Simulation summary

crystal & system & functional & remark & segregation energy from the film's middle (negative if favorable) [eV per Ge] \\
\hline
unsupported 6-cation-layer (010) slab cleaved from ferroelectric o-ZrO₂ (Pca21) & polar axis c, 2×1 cell, bare, 1 Ge for Zr per 54 Å² cell, dopants in the outermost cation layer & r²SCAN+rVV10 & this method missed its lab check & -0.467 \\